Crystal	Space group	Theory	Remark	Result
PbIBr₂(100)	#12	band alignment in G0W0 (on r²SCAN's bands)	about 0.4 eV less on a face of like energy	ionisation energy by G0W0 7.71 eV; electron affinity by G0W0 at the most stable face 4.39 eV
Ta₂Ba₂O₇(001)	#71	band alignment in G0W0 (on r²SCAN's bands)	-	ionisation energy by G0W0 5.88 eV; electron affinity by G0W0 at the most stable face 1.77 eV
cubic MgPb₂TeO₆(110)	-	band alignment in G0W0 (on r²SCAN's bands)	about 1.2 eV less on a face of like energy; the crystal distorts in a learned potential	ionisation energy by G0W0 7.53 eV; electron affinity by G0W0 at the most stable face 2.83 eV
double perovskite BiYBa₂O₆(100)	#225	band alignment in G0W0 (on r²SCAN's bands)	from the mean of two faces 0.6 eV apart; the crystal distorts in a learned potential	ionisation energy by G0W0 6.11 eV; electron affinity by G0W0 1.73 eV; barrier for holes from GaAs by G0W0 at the most stable face 0.38 eV; limiting barrier from GaAs by G0W0 0.38 eV; barrier for electrons from GaAs by G0W0 at the most stable face 2.44 eV